Q: What does DFT (PBEsol) give for AlGa₄CuTe₈ (P4̄2m, tetragonal)?
A: The median optical transition energy is 3.095 eV.

Q: What does r2SCAN meta-GGA give for ordered Sr₃Si₀.₇₅Ge₀.₂₅O (Pm, monoclinic) (-3% axial strain in the [001] direction)?
A: The maximum first-shell bond length around strontium is 2.575 Å and the average strain perpendicular to the loading direction is 0.625 %.

Task: estimate the r2SCAN meta-GGA result for MnZn₄Se₄Te (I4̄, tetragonal).
Answer: hole effective mass (harmonic mean over directions) 0.276 m0, Hill-averaged shear modulus GH 25.12 GPa, E_VRH 66.01 GPa, elastic stiffness constant C11 86.72 GPa, elastic stiffness constant C12 42.13 GPa and elastic stiffness constant C13 48.71 GPa

Task: estimate the WC result for Mg5Zr4 (I4/mmm).
Answer: average DOS within approximately ±0.2 eV of the Fermi level 0.723 states/eV per atom

Q: What does HSE06+D3(BJ) give for C₆H₂₂Br₄N₂Sn (P1̄, triclinic) (at p = 4 GPa)?
A: The volume is 9 Å^3/atom.

Task: estimate the SCAN+rVV10 result for ordered Ga₀.₂₅In₀.₂₅Al₀.₅N (C2/m, monoclinic).
Answer: volume 10 Å^3/atom

Task: estimate the WC result for L10 NiMn (P4/mmm) (on the lattice of RuMn).
Answer: average DOS within approximately ±0.4 eV of the Fermi level 1.100 states/eV per atom and largest local magnetic moment (spin contribution) 3.103 μ_B

Q: What does r2SCAN+SOC give for Ta4Mo3Ir (Pmmm) (+0.8% biaxial strain in the (001) plane)?
A: The calculated bandgap energy is 0.0 eV.

Q: What does BLYP give for AlSnSb (P-3m1)?
A: The ΔEf is -0.2 eV/atom.

Task: estimate the rVV10 result for CH₇In₃O (P1̄, triclinic).
Answer: density ρ 3.264 g cm⁻³, mean nearest-neighbour distance 1.661 Å, cell parameter a 5.592 Å, b-axis length 8.130 Å, unit-cell parameter c 9.350 Å and d_avg (In site to first-shell neighbours) 1.805 Å

Q: What does HSE06 hybrid DFT give for ScInS2 (P63/mmc) (-1% biaxial strain in the (10-10) plane)?
A: The unit-cell parameter c is 14.79 Å, the density ρ is 4.172 g cm⁻³, the mean nearest-neighbour distance is 2.715 Å, the shortest In nearest-neighbour distance is 3.123 Å, the maximum first-shell bond length around indium is 3.143 Å and the ε⊥ (normal to the (101̄0) plane) is 0.596 %.

Task: estimate the DFT (PBEsol) result for MgSiSbAs (I2₁2₁2₁, orthorhombic).
Answer: hole effective mass (harmonic mean over directions) 0.163 m0

Q: What does r2SCAN meta-GGA give for PbSn₄Se₅ (I4/m, tetragonal)?
A: The ΔEf is -0.5 eV/atom.

Q: What does PET-MAD-S 1.6 (machine-learned potential) give for CsLiGeF6 (P312)?
A: The elastic stiffness constant C44 is 14.53 GPa, the νH is 0.298, the polycrystalline P-wave velocity is 3.629 km/s, the isotropic aggregate VS is 1.946 km/s and the θD^el is 253.6 K.

Task: estimate the GAM result for AlInBAs₃ (P3m1, trigonal) (P3m1 chemical order, 50% hetero-pairs).
Answer: average DOS within approximately ±0.4 eV of the Fermi level 0.050 states/eV per atom

Q: What does DFT-LDA give for CoCu₂S₃ (Pmmn, orthorhombic) (+1% [001] uniaxial strain, lateral dimensions fixed)?
A: The average DOS within approximately ±0.4 eV of the Fermi level is 0.708 states/eV per atom.

Task: estimate the MS0 result for MnCuO₂ (P1̄, triclinic).
Answer: total magnetic moment per atom 0.0 μB/atom

Task: estimate the DFT-LDA result for Ni₂Li (Fd3̄m, cubic) (remark: without LO-TO splitting).
Answer: highest optical phonon frequency at Γ 436 cm^-1

Q: What does r2SCAN meta-GGA give for ordered Ba₃ZnGa₀.₅In₁.₅ (Immm, orthorhombic) (remark: doubtful: the k-mesh, or the interpolation on it, may be too coarse)?
A: The cell parameter a is 5.908 Å, the b-axis length is 8.410 Å and the unit-cell parameter c is 17.71 Å.

Q: What does PET-OMat-S (machine-learned potential) give for PdRhCaGe₂ (I4̄m2, tetragonal) (remark: without LO-TO splitting)?
A: The highest optical phonon frequency at Γ is 225 cm^-1.

Q: What does HSE06 hybrid DFT give for AuAg₂Sb₄ (C2/m, monoclinic) ((001) in-plane biaxial strain of -1%)?
A: The average DOS within approximately ±0.2 eV of the Fermi level is 0.451 states/eV per atom.

Q: What does DFT-LDA give for ordered Mg₀.₈Zn₀.₂Se₀.₂Te₀.₈ (Cm, monoclinic) ((001) in-plane biaxial strain of +1.5%)?
A: The calculated bandgap energy is 1.9 eV.

Task: estimate the r2SCAN meta-GGA result for Ga₂In₃BP₆ (P3m1, trigonal).
Answer: volume 22 Å^3/atom

Q: What does DFT (PBEsol) give for Mg2RuH6 (Fm-3m) (at 6 GPa)?
A: The calculated direct gap Eg,dir is 3.041 eV.